| Crystal | Symmetry | Theory | Result |
|---|---|---|---|
| orthorhombic Pd4Cu2InSn | No. 65 | r2SCAN | mass density 10.69 g/cm3; nearest-neighbor distance averaged over all atoms 2.743 Å; length of lattice vector a 5.771 Å; cell parameter along the b axis 7.361 Å; lattice constant c 5.750 Å; average distance between In and its 12 nearest neighbours 2.792 Å |
| Ba2TiPdO6 | Fm-3m | r2SCAN | mass density 6.800 g/cm3; nearest-neighbor distance averaged over all atoms 2.151 Å; length of lattice vector a 8.004 Å; average distance from the Ti site to its 6 nearest neighbors 1.974 Å |
| hexagonal RbBC | No. 194 | r2SCAN | mass density 4.654 g/cm3; nearest-neighbor distance averaged over all atoms 2.101 Å; length of lattice vector a 2.926 Å; lattice constant c 10.42 Å; average distance from the Rb site to its 18 nearest neighbors 3.046 Å |
| Sn2SeS | Cm | PBEsol | mass density 4.786 g/cm3; nearest-neighbor distance averaged over all atoms 2.640 Å; length of lattice vector a 15.87 Å; cell parameter along the b axis 3.813 Å; lattice constant c 11.24 Å; angle between the a and c axes of the conventional cell 134.7 degrees |
| Cs2Na2OAt2 | I4/mmm | r2SCAN | mass density 4.760 g/cm3; nearest-neighbor distance averaged over all atoms 2.923 Å; length of lattice vector a 5.284 Å; lattice constant c 18.68 Å; average distance from the Na site to its 2 nearest neighbors 2.642 Å |
| monoclinic Ba4Cd2Bi3As | No. 8 | r2SCAN | mass density 6.373 g/cm3; nearest-neighbor distance averaged over all atoms 3.118 Å; length of lattice vector a 18.19 Å; cell parameter along the b axis 4.912 Å; lattice constant c 8.607 Å; angle between the a and c axes of the conventional cell 90.49 degrees |
| rhombohedral Ti2Pt2PbSi | No. 160 | r2SCAN | mass density 10.60 g/cm3; nearest-neighbor distance averaged over all atoms 2.539 Å; length of lattice vector a 4.266 Å; lattice constant c 21.50 Å; average distance from the Pb site to its 4 nearest neighbors 2.738 Å |
| cubic Lu3Zr | No. 221 | r2SCAN | mass density 9.472 g/cm3; nearest-neighbor distance averaged over all atoms 3.368 Å; length of lattice vector a 4.762 Å; average distance from the Lu site to its 12 nearest neighbors 3.368 Å |